Computed values

A La-on-Hf substitution complexed with a Ta-on-Hf substitution (LaHf–TaHf) in monoclinic hafnium oxide (charge +1, spin 1/2, about C1 symmetry, nucleus: Hf with 7 O at 2.02 to 2.49 Å, 2.04 Å from the atom with the most spin) was studied in DD-PBE0 on HSE06 geometries (remark: the isotropic part lacks core polarization), where its A_iso(¹⁷⁷Hf) equals -21.1 MHz and its axial part (A∥ − A_iso)/2 of the ¹⁷⁷Hf hyperfine tensor equals -0.93 MHz.